amorphous In-Ga-Zn oxide (In:Ga:Zn = 10:1:1), In atom (neighbours O at 2.08, 2.08, 2.09, 2.20 and 2.21 Å; nearest metal Zn at 3.02 Å; 4.16 Å from the defect) at an O vacancy (charge +1; the missing O was bonded to 2 Ga and 1 Zn; nearest metals Ga at 1.8 Å, Ga at 1.9 Å, Zn at 2.1 Å, Ga at 3.2 Å and In at 3.5 Å)
functional: HSE06 on r2SCAN geometries
remark: not checked against measurements; a learned potential made the glass; it may ionize in a larger cell; this method's Ga and In couplings were 30 to 70% too small in two measured radicals; the isotropic part lacks core polarization; this form is never the stable one in HSE06
¹¹⁵In Fermi contact hyperfine coupling: 150 MHz
smallest-magnitude eigenvalue of the In-115 hyperfine matrix: 146 MHz
second-strongest principal hyperfine coupling to the indium-115 nucleus: 146 MHz
A_max(¹¹⁵In) (hyperfine principal value of largest magnitude): 160 MHz

the reaction CH3NC(CH3)(O)NCH3* → CH3NC(CH3)O* + CH3N* on Ni(111)
functional: harmonic transition-state theory on r2SCAN+rVV10//rev-vdW-DF2
remark: the same calculation in rev-vdW-DF2 missed its lab check on barriers
log10 of the forward rate constant in s⁻¹ at 200 °C: 10.7
log10 of the forward rate constant in s⁻¹ at 300 °C: 11.2
log10 of the forward rate constant in s⁻¹ at 400 °C: 11.6
log10 of the reverse rate constant in s⁻¹ at 300 °C, per site at unit coverages: -5.3

gas-phase reaction SnMe3(NHEt) → SnMe3(NH2) + C2H4
functional: transition-state theory on ωB97M(2)//PBE0-D3(BJ)
remark: not checked against measurements
log10 k∞ (s⁻¹) at 200 °C: -15.6
log10 k∞ (s⁻¹) at 300 °C: -10.6
log10 k∞ (s⁻¹) at 400 °C: -7.1

wurtzite AlN co-doped with Mg (4.17% of cation sites) and V (2.08% of cation sites), 0 GPa, Al45Mg2VN48 quasirandom supercell, single configuration
functional: HSE06
static dielectric constant perpendicular to c at fixed strain: 8.12
static dielectric tensor component ε33 at fixed strain: 9.76